First-principles data

* orthorhombic ScIrSi in Pnma, No. 62: r2SCAN+rVV10 ΔE_f -1.2 eV per atom
* orthorhombic CuRhSnS4 in Imma, No. 74: r²SCAN ΔE_f -0.6 eV per atom
* SrSn3Se4 in R-3m: r2SCAN+rVV10 ΔE_f -0.9 eV per atom
* rhombohedral GeIBr in R-3m, No. 166: HSE06+D3 ΔE_f -0.4 eV per atom
* tetragonal RhSbO4 in I41md, No. 109: r²SCAN ΔE_f -1.3 eV per atom
* triclinic BaSrLaBiO6 in P-1, No. 2: r2SCAN+rVV10 ΔE_f -2.7 eV per atom
* rhombohedral Zn4Al in R-3m, No. 166: r²SCAN ΔE_f 0.0 eV per atom
* orthorhombic LaCoGe2 in Cmcm, No. 63: r²SCAN ΔE_f -0.7 eV per atom
* Ta6Co7 μ phase: r²SCAN ΔE_f -0.1 eV per atom
* tetragonal BaNb5O8 in P4/m, No. 83: r²SCAN ΔE_f -2.7 eV per atom
* monoclinic OsGe2 (osmium digermanide) in C2/m, No. 12: r²SCAN ΔE_f -0.1 eV per atom
* cubic CdSc2S4 in Fd-3m, No. 227: r²SCAN ΔE_f -1.8 eV per atom
* cubic Ru2CrSn in Fm-3m, No. 225: r²SCAN ΔE_f -0.1 eV per atom
* triclinic Ag4Cd3Sn2Se9 in P1, No. 1, ISPIN = 1: r2SCAN+rVV10 ΔE_f -0.4 eV per atom
* LiGaSi2O6 clinopyroxene in C2/c, No. 15: r2SCAN+rVV10 ΔE_f -2.8 eV per atom
* Sr2Au3Bi in P21/m: r2SCAN+rVV10 ΔE_f -0.7 eV per atom
* TiVGaN in P63mc: PBEsol ΔE_f -1.1 eV per atom
* monoclinic Sr2PtIn3 in Cm, No. 8: r²SCAN ΔE_f -0.7 eV per atom
* orthorhombic Na4Sr2TiAs4 in Cmc21, No. 36: HSE06 ΔE_f -0.9 eV per atom
* cubic NaPrTe2 in Fd-3m, No. 227: r2SCAN+rVV10 ΔE_f -1.6 eV per atom
* Ca2Ni2Zn in Immm: r²SCAN ΔE_f -0.2 eV per atom
* BiSc2O2 in I4/mmm: r²SCAN ΔE_f -2.8 eV per atom
* PbTe2 in P-3m1: optB86b-vdW ΔE_f -0.1 eV per atom
* α-VO(SO4) in P4/n: r2SCAN+U ΔE_f -1.9 eV per atom; vs experiment: VO(SO4) (phase not stated): formation enthalpy = -1309 kJ/mol (298 K)
* perovskite SrOsO3 in Pnma, No. 62: r²SCAN ΔE_f -1.9 eV per atom
* CuGa3As2Te2 in P-4m2: HSEsol ΔE_f -0.4 eV per atom
* monoclinic ScZr4Te8 in C2/m, No. 12: r²SCAN ΔE_f -1.1 eV per atom
* tetragonal Tl2SnTe5 in I4/mcm, No. 140: r2SCAN+rVV10 ΔE_f -0.2 eV per atom
* WC-type HfS in P-6m2: r²SCAN ΔE_f -1.7 eV per atom
* tetragonal HgPb4 in I4/m, No. 87: r²SCAN ΔE_f 0.0 eV per atom
* Sc3MgIn4 in I4/mmm: PBEsol ΔE_f -0.4 eV per atom
* orthorhombic Ni8Ge2B3 in Pmmn, No. 59: r²SCAN ΔE_f -0.3 eV per atom